Calculated properties

YNi2P2 in I4/mmm, (101) surface, ending in P over Ni by DFT (r2SCAN) → tensile surface stress τ averaged over in-plane directions 1.4 N/m
Mg6Ga2N(110) slab in No. 225, terminated by a half-occupied layer of Mg over Mg2Ga2N by DFT (r2SCAN) → tensile surface stress τ averaged over in-plane directions 0.6 N/m
MnPdSi(20-21) slab in No. 189, terminated by a half-occupied layer of Pd over MnSi, pattern: 1 of 2 that end so by DFT (r2SCAN) → tensile surface stress τ averaged over in-plane directions 1.7 N/m
La2MgGa7 in P-4m2, (112) surface, ending in 2 Ga over La2MgGa3 by DFT (r2SCAN) → tensile surface stress τ averaged over in-plane directions 2.4 N/m